r²SCAN run on HoNiIn (P-62m) finished: mean Bader basin volume (Ho) = 16.7 Å³, mean Bader basin volume (Ni) = 19.3 Å³, mean Bader basin volume (In) = 22.8 Å³
r²SCAN run on Mn2VTi (P4/mmm) finished: electrons per atom (filled shells, Ti 3d) = 3.0, band centre from the Fermi level (filled shells, Ti 3d) = -1.77 eV, electrons per atom (filled shells, V 3d) = 3.9, band centre from the Fermi level (filled shells, V 3d) = -1.99 eV, electrons per atom (filled shells, Mn 3d) = 5.9, band centre from the Fermi level (filled shells, Mn 3d) = -2.18 eV